Computed values

When a neutral platinum monovacancy (site 3 of 3) in Sr2Pt4AlSi3 (space group P-4m2) (30-atom cell, from the pure elements) is calculated with HSE06 hybrid DFT (remark: doubtful: it includes the strain energy of another functional's geometry), the energy of formation is 2.7 eV.

When a neutral bromine monovacancy in a sheet of YFBr2 (36-atom cell, from the pure elements) is calculated with r2SCAN meta-GGA, the energy of formation is 4.5 eV.

We ran r²SCAN+SOC on a neutral hafnium monovacancy (14-fold site) in Hf2Zr2O (space group P4/mmm) (40-atom cell, from the pure elements) (remark: doubtful) and found that its energy of formation is 2.5 eV.

When the neutral carbon interstitial in ZrCr6P4 (space group P-6m2) (33-atom cell, from the pure elements) is calculated with r2SCAN meta-GGA (remark: doubtful: the cells may be in different spin or electronic states, so their differences needn't come from the stated change), the energy of formation is -0.3 eV.

We ran r²SCAN+D3(BJ) on a neutral calcium monovacancy in Ca2ScRh7P3 (space group I-4m2) (26-atom cell, from the pure elements) and found that its energy of formation is 4.4 eV.

When a neutral silicon-on-molybdenum antisite (site 2 of 4) in W2Mo4C5Si (space group P3m1) (48-atom cell, from the pure elements) is calculated with r²SCAN+SOC (remark: doubtful: it includes the strain energy of another functional's geometry), the energy of formation is 3.9 eV.

We ran r2SCAN meta-GGA on a neutral aluminum-on-platinum antisite in Y4PtAl3 (space group Pmm2) (32-atom cell, from the pure elements) and found that its energy of formation is 1.9 eV.

When a neutral platinum interstitial in MgLaPt4Al2 (space group R-3m) (32-atom cell, from the pure elements) is calculated with DFT (PBEsol), the energy of formation is 0.5 eV.